Computed values

Within r²SCAN+rVV10, a shorted BaTiO3 FeCAP (P4mm phase, (001) orientation) with RuO2-terminated SrRuO3(001) on both sides (25 cation planes thick, ending in BaO, cubic perovskite SrRuO3 strained to fit the film, abrupt single-domain model, planes counted from the interface that the polarization points away from) (remark: not checked against measurements) is found to have a cation–anion polar displacement along the film normal in cation plane 25 of 0.12 angstrom.